DFT results

[r2SCAN+rVV10 on rescaled r2SCAN geometries] V [Im-3m], F trapped at a vacancy (remark: not checked against measurements; run without spin, though r2SCAN would give the crystal moments): log10 of the vacancy-to-host-atom ratio at which half of the fluorine is trapped at 100 °C = -18.2, log10 of the vacancy-to-host-atom ratio at which half of the fluorine is trapped at 400 °C = -10.2, log10 of the vacancy-to-host-atom ratio at which half of the fluorine is trapped at 800 °C = -6.6
[DD-PBE0 on HSE06 geometries] 4H-carborundum, vanadium replacing Si adjacent to Ga replacing Si, 4H polytype, charge -1, spin 1/2, on the hexagonal site of Si and the quasi-cubic site of Si, about Cs symmetry, nucleus: Ga with 4 C at 1.99 to 2.02 Å, part of the defect, 3.08 Å from the atom with the most spin (remark: rough, as it's sensitive to the k-mesh; the isotropic part lacks core polarization): A_iso(⁶⁹Ga) = -0.22 MHz, ⁶⁹Ga anisotropic hyperfine parameter b (A∥ = a + 2b) = -2.03 MHz
[DD-PBE0 on HSE06 geometries] monoclinic hafnium dioxide [P2₁/c], Zr replacing Hf adjacent to Ba replacing Hf (Zr_{Hf}–Ba_{Hf}), charge -1, spin 1/2, about C1 symmetry, nucleus: O with 2 Hf at 2.00 to 2.07 Å, 1 O at 2.04 Å and 1 Ba at 2.45 Å, 2.04 Å from the atom with the most spin (remark: this charge is never the stable one): ¹⁷O A_iso = -62.4 MHz, anisotropic ¹⁷O hyperfine coupling constant b (A∥ = a + 2b) = -73.5 MHz, CQ(¹⁷O) = -6.51 MHz, Voronoi spin population of the atom = 0.435 electrons
[r2SCAN+rVV10] Pca2_1 Hf₀.₅Zr₀.₅O₂ (001) slab in vacuum (6 cation layers), polar axis c, Hf and Zr in alternate planes, 1×2 cell, with 2 × (OH⁻ added on the positive face and H⁺ added on the negative face), doped with 1 Y for Hf and 1 interstitial H per 53 Å² cell, dopants in the middle layers (remark: not checked against measurements): layer-resolved mean bond-vector change on doping, cation layer 1 from the positive polar surface = 0.14 angstrom, layer-resolved mean bond-vector change on doping, cation layer 2 from the positive polar surface = 0.15 angstrom, layer-resolved mean bond-vector change on doping, cation layer 3 from the positive polar surface = 0.13 angstrom, layer-resolved mean bond-vector change on doping, cation layer 4 from the positive polar surface = 0.06 angstrom, layer-resolved mean bond-vector change on doping, cation layer 5 from the positive polar surface = 0.02 angstrom, layer-resolved mean bond-vector change on doping, cation layer 6 from the positive polar surface = 0.01 angstrom
[r2SCAN+rVV10//rev-vdW-DF2] AlH₂(acac) adsorbate on the aluminum-terminated Ni₂Al₃ (10-11) surface, acac: acetylacetonate (remark: the same calculation in rev-vdW-DF2 missed its lab check; a bond is so stretched that an adsorbate may be little more than its pieces): adsorption energy E_ads (negative = bound) = -3.29 eV, ΔE_form (ref. Al(s), CH₄(g), H₂O(g), H₂(g)) = 1.64 eV
[r2SCAN+rVV10] polar o-phase (Pca21) Hf₀.₅Zr₀.₅O₂(001) with RuAl(110) top and bottom contacts shorted together, 8 cation planes, ordered alloy, CsCl-type RuAl matched to film, abrupt, single domain, P from cubic fluorite, H added at 1/2 per outermost cation at the top interface, polarized toward the top interface (remark: not checked against measurements): change in conduction band offset at the top electrode relative to the stoichiometric interface = 0.22 eV
[r2SCAN+rVV10] MgZnSe2 [P-4m2], Bi on Mg's site, an ordered alloy: bismuth Bader net charge at a total defect charge of +1 = 1.11 e
[RPBE//rev-vdW-DF2] N₂H₄(ad) → NH₂NH(ad) + H(ad) on Cp/Mo(321) (Cp precoverage 2.4 × 10¹⁴ cm⁻²), in-plane cell area 1.67 nm² (remark: not checked against measurements; the layer has a lower arrangement that the search missed): energy of reaction with all species adsorbed separately = -0.72 eV
[PBEsol on HSE06 geometries] zinc(II) oxide (ZnO), Os replacing Zn (Os_{Zn}), charge +3, spin 1/2, about Cs symmetry, nucleus: Zn with 4 O at 1.95 to 2.08 Å, 3.43 Å from the atom with the most spin: quadrupole coupling constant of ⁶⁷Zn = 14.9 MHz, Voronoi spin population of the atom = 0.011 electrons
[RPBE-D3//r2SCAN+rVV10] EtSH adsorbed on β-Si3N4(0001) with 6.0 Si-H and 6.0 NH per nm², adsorbed without dissociation, 0.67/nm² (remark: not checked against measurements): adsorption energy (negative if bound) = -0.48 eV
[r2SCAN ΔSCF on r2SCAN+rVV10 geometries] pristine Cu(111), C atom (bonded to 2 H, N and C) of intact adsorbed (3-aminopropyl)triethoxysilane, at a coverage of 0.67/nm² (remark: its lab check passed, but had no case like this): C 1s core-level binding energy (CLBE, Fermi-level reference, aligned to one measured peak) = 285.83 eV
[r2SCAN meta-GGA] amorphous InGaZnO_x (In/Ga/Zn molar ratio 2/3/1), O atom (bonded to 3 In and 1 Ga; 2.54 Å from the defect) at an O vacancy with one H 2.0 Å away (charge -1; as H on metal; the missing O was bonded to 1 In and 2 Ga; the metals nearest to the vacant site are In at 1.5 Å, Ga at 2.0 Å, Ga at 2.6 Å, Zn at 3.3 Å and Ga at 3.4 Å) (remark: such values missed their lab check; a learned potential made the glass; it may ionize in a larger cell; metals trap two of the electrons, and in HSE06 such forms are almost never as stable as charge +1): ¹⁷O C_Q = -3.68 MHz, electric field gradient asymmetry parameter = 0.84
[HSE06 hybrid DFT] monoclinic ZrO2 [P21/c], W on Zr's site, charge -1, spin 3/2, about C1 symmetry, nucleus: Zr with 7 O at 2.05 to 2.27 Å, 3.18 Å from the atom with the most spin (remark: hardly checked against measurements for such a metal; the isotropic part is numerically unsure by about 3 MHz; the isotropic part lacks core polarization): isotropic component of the ⁹¹Zr hyperfine tensor = -3.86 MHz
[r2SCAN+rVV10] short-circuited W(110)/ZrO₂(001)/W(110) capacitor with a polar Pca2_1 film, 8 cation planes thick, bcc W strained to fit the film, abrupt single-domain model, polarization counted from cubic fluorite, with 1 O added for each outermost cation at its top interface, polarized toward the top interface, planes counted from the interface that the polarization points away from (remark: not checked against measurements): layer-resolved out-of-plane cation–anion polar shift (cation layer 2) = 0.25 angstrom, layer-resolved out-of-plane cation–anion polar shift (cation layer 3) = 0.27 angstrom, layer-resolved out-of-plane cation–anion polar shift (cation layer 4) = 0.27 angstrom, layer-resolved out-of-plane cation–anion polar shift (cation layer 5) = 0.27 angstrom, layer-resolved out-of-plane cation–anion polar shift (cation layer 6) = 0.27 angstrom, layer-resolved out-of-plane cation–anion polar shift (cation layer 7) = 0.26 angstrom
[HSE06 on r2SCAN geometries] Si0.5Ge0.5(100)-(2×1), with one H on each dimer atom, then modified (added O: 6.5 per nm²), recoil ejection of SiH from the surface, kick along the outward normal to the group SiH as a whole, which has 3 Si-O bonds to the surface and whose Si lies 1.21 Å below the highest atom, 1.22 nm² cell at 0 K (remark: not checked against measurements): ΔE for removal of neutral SiH to infinity (all atoms frozen) = 14.69 eV
[r2SCAN+rVV10] GaAs(110) slab with 4.4 HBr per nm² adsorbed on its originally bare surface, surface area of 1.35 nm² per cell (remark: this method missed its lab check on level shifts): E_HOMO of the slab's top half (vs. vacuum level) = -6.12 eV, LUMO level of the upper half of the slab relative to vacuum = -4.53 eV